{"formula": "ZnGeO3", "sg": "P-1, triclinic", "xc": "HISS", "calculated band-gap energy [eV]": 5.3}
{"formula": "Sn6SiO8", "sg": "F-43m, cubic", "xc": "r2SCAN meta-GGA", "electron effective mass [m0]": 0.46}